Simulation summary

formula	space group	method	computed smallest direct gap [eV]
tetragonal K$_{2}$AsF$_{5}$	I4mm, tetragonal	GW (G0W0@LDA)	8.486